First-principles data

hexagonal TlCdPr (P63/mmc) by r2SCAN -> Fermi-level density of states 0.50 per eV per atom